KBOF2 (P21/c), vacant O site (VO), site 4e at 0.14 0.24 0.63 by r²SCAN with HSE06 band edges (remark: further charges may be stable) -> 0–0 transition energy for electron capture starting from charge state +2 4.71 eV, Franck–Condon relaxation energy on electron trapping by the +2 charge state 3.03 eV, avg. phonon energy (e⁻ capture at q = +2) 49 meV, lower-bound Huang-Rhys factor for capture of an electron by the defect with charge +2 62.2, classical barrier for nonradiative electron capture in the +2 charge state 0.23 eV, emission peak energy for radiative electron capture in charge state +2 1.68 eV
FeAs2 (Pnnm), O-for-As substitution (OAs) by r²SCAN with HSE06 band edges -> zero-phonon transition energy for hole capture by the q = 0 defect 0.92 eV, lattice relaxation energy for hole capture by the 0 charge state 0.20 eV, average phonon energy ⟨ħω⟩ for hole trapping at a defect of charge 0 37 meV, Huang–Rhys factor S (lower bound, hole capture, q = 0) 5.5, classical energy barrier for hole capture by multiphonon emission at charge 0 0.63 eV, PL peak position for radiative hole capture by the 0 charge state 0.71 eV
CuInZrSe3 (Cmcm), Nb-for-Zr substitution (NbZr) by r²SCAN with HSE06 band edges -> 0–0 transition energy for electron capture starting from charge state +1 0.54 eV, Franck–Condon relaxation energy on electron trapping by the +1 charge state 0.19 eV, avg. phonon energy (e⁻ capture at q = +1) 16 meV, lower-bound Huang-Rhys factor for capture of an electron by the defect with charge +1 11.8, classical barrier for nonradiative electron capture in the +1 charge state 0.16 eV, emission peak energy for radiative electron capture in charge state +1 0.35 eV
Ag3BiO3 (I41), O self-interstitial (O_i) by r²SCAN with HSE06 band edges (remark: further charges may be stable) -> 0–0 transition energy for electron capture starting from charge state -1 1.38 eV, Franck–Condon relaxation energy on electron trapping by the -1 charge state 0.43 eV, emission peak energy for radiative electron capture in charge state -1 0.96 eV, luminescence band width at 300 K for capture of an electron by the defect with charge -1 0.39 eV